Simulation summary

Crystal	Space group	Case	Functional	Remark	Highest phonon wavenumber at q = 0 (without LO–TO splitting) [cm⁻¹]	experimental value
La2TeS	R-3m	-	DFT (PBEsol)	without LO-TO splitting	274	-
GeC2N4	Pn-3m, no. 224	on the lattice of SiC2N4	HSE06 hybrid DFT	without LO-TO splitting	2686	-
Pb3SnS4	C2/m, no. 12	+0.75% biaxial strain in the (001) plane	r2SCAN meta-GGA	without LO-TO splitting	232	-
CoBiS	Pmn21, no. 31	+1.5% biaxial strain in the (010) plane	HSE06 hybrid DFT	without LO-TO splitting	332	-
CuPdNi2Ge2	P4mm	-	DFT (PBEsol)	without LO-TO splitting	279	-
CuScSn	P63mc, no. 186	-	r2SCAN meta-GGA	without LO-TO splitting	252	-
Lu2NS	R3m, no. 160	-	PET-OMat-S (machine-learned potential)	without LO-TO splitting	397	-
LaNiBi2	P4/nmm, no. 129	on the lattice of LaPdBi2	r2SCAN meta-GGA	without LO-TO splitting	144	-
V5Al	Cmmm, no. 65	at 10 GPa	PET-OMat-S (machine-learned potential)	without LO-TO splitting	422	-
CdSe	Fm-3m	-	HSE12	without LO-TO splitting	83	CdSe (wurtzite, P63mc): zone-centre TO phonon 166 cm⁻¹ (single crystal, A1)
HfTaSe2Te2	P2/m, no. 10	-	HSE06+D3(BJ)	without LO-TO splitting	242	-
TaRuN2	Pmma, no. 51	-	DFT (PBEsol)	without LO-TO splitting	613	-